Compound	Symmetry	Method	Result
tetragonal LiHgPdF6	#102	DFT-r2SCAN	Pd spin moment magnitude (with SOC) 0.62 μ_B; net μ_spin (SOC) 1.00 μB per formula unit
orthorhombic NpSiH	#63	DFT-r2SCAN	Np spin moment magnitude (with SOC) 3.00 μ_B; net μ_spin (SOC) 3.78 μB per formula unit